{"formula": "Ta3WN4(100)", "sg": "Imm2", "case": "t_film = 4.4 Å", "xc": "r²SCAN", "mean distance to the nearest neighbour [Å]": 2.099, "distance between the film's outermost nuclei [Å]": 2.805, "shortest distance between two atoms [Å]": 2.068}
{"formula": "Ga4AlP4Sb", "sg": "Cm", "xc": "HSE", "calculated band gap [eV]": 1.3}